Simulation summary

compound  space group  case  theory  remark  transverse ordinary magnetoresistance Δρ/ρ<sub>0</sub> (three-axis mean, B × mean free path = 100 T·nm) [%]  transverse ordinary magnetoresistance Δρ/ρ<sub>0</sub> (three-axis mean, B × mean free path = 1000 T·nm) [%]  longitudinal orbital MR ratio [ρ(B) − ρ(0)]/ρ(0) at Bℓ = 100 T nm, three-axis mean [%]  longitudinal orbital MR ratio [ρ(B) − ρ(0)]/ρ(0) at Bℓ = 1000 T nm, three-axis mean [%]
Nb<sub>5</sub>Sb<sub>4</sub>  #87  geometry optimized at the r²SCAN level  PBEsol + Boltzmann transport with a constant mean free path  not checked against measurements  3.3  92  2.7  58
Ca2MgPt2  Immm  r2SCAN structure, axes a < b < c  r2SCAN + Boltzmann transport with a constant mean free path  not checked against measurements  1.1  31  0.50  11